Calculated properties

compound & symmetry & case & functional & result \\
\hline
rhombohedral RbTl$_2$InBr$_6$ & R$\bar{3}$, no. 148 & - & r2SCAN+rVV10 shifted to the HSE06 gap & onset of direct absorption at 1 per μm 3.93 eV; theoretical onset above band gap 0.18 eV; onset of direct absorption at 10 per μm 4.13 eV; direct absorption at 589 nm 0.00 per μm; efficiency of an ideal solar cell 0.5 μm thick by direct absorption 0.1 % \\
monoclinic Fe$_3$OF$_5$ & Pm, no. 6 & - & r2SCAN+U & electron mass (along b) 17 m_e; electron mass (along a) 48 m_e \\
Ca2PdPt3Zn4 & P-4m2 & - & DFT-r2SCAN & theoretical band gap 0.00 eV \\
K3LiPb2Sn2 & Cmcm & - & DFT-r2SCAN & volume 35.8 Å³ per atom \\
FeV2O6 & P1 & - & r2SCAN+U & energy above hull 106 meV/atom; density 3.12 g/cm³ \\
Y2Ti2Si2C & I4/mmm & - & DFT-r2SCAN & resistivity times mean free path along worst axis 37.3 ×10⁻¹⁶ Ω m²; spin polarisation of current 55 % \\
BaIn2Se4 & Cccm & - & r2SCAN+rVV10 shifted to the HSE06 gap & refractive index at 589 nm (along a) 2.75; refractive index at 589 nm (along b) 2.53; refractive index at 589 nm (along c) 2.53 \\
tetragonal FeOsO$_4$ & I4$_1$md, no. 109 & - & r2SCAN+U & sizes of spin moments (with spin-orbit coupling, Fe) 3.90 μB; sizes of spin moments (with spin-orbit coupling, Os) 1.07 μB \\
monoclinic ScB$_3$O$_6$ & C2, no. 5 & - & DFT-r2SCAN & hole mass (along c) 1.5 m_e; hole mass (along b) 3.2 m_e; hole mass (normal to the bc plane) 3.8 m_e \\
ScInSe2 & R3m & - & r2SCAN+rVV10 & shear modulus 25.9 GPa; Young's modulus 65.7 GPa; Poisson ratio 0.27; density 5.26 g/cm³; hydrostatic bulk modulus 46.7 GPa; universal anisotropy index 0.15 \\
La9AlSn2 & P4/mmm & 119Sn Mössbauer spectrum & DFT-r2SCAN & isomer shift against CaSnO3 or SnO2 (Sn) 1.78 mm/s; quadrupole splitting (Sn) -0.08 mm/s; field gradient Vzz (Sn) 0.93 ×10²¹ V/m²; field gradient's asymmetry (Sn) 0.00 \\
tetragonal Rb$_2$TlBr$_5$ & I4mm, no. 107 & - & r2SCAN+rVV10 & distance to the next valence band 0.26 eV \\
rhombohedral CdGe$_3$Br$_8$ & R$\bar{3}$m, no. 166 & - & DFT-HSE06 & theoretical least direct gap 3.30 eV; theoretical band gap with spin-orbit coupling 3.20 eV \\
tetragonal BaRuIrGe$_2$ & I$\bar{4}$m2, no. 119 & - & DFT-r2SCAN & permittivity at 633 nm (ε1) 5.3; permittivity at 633 nm (ε2) 13 \\
rhombohedral K$_2$PtTe$_3$O$_{12}$ & R$\bar{3}$m, no. 166 & - & DFT-r2SCAN & bulk modulus 117 GPa \\
CaIr2Al10 & Cmcm & - & DFT-r2SCAN & mean Bader charge (Ca) 1.32 e; mean Bader charge (Ir) -5.72 e; mean Bader charge (Al) 1.01 e \\